{"formula": "P solute at the Σ13 (510)/[001] symmetrical tilt grain boundary of fcc Cu", "case": "most stable interstitial site, one solute atom per 0.98 nm²", "xc": "r²SCAN", "remark": "this method missed its lab check", "segregation energy from a substitutional site in bulk Cu (negative if bound) [eV]": -0.55}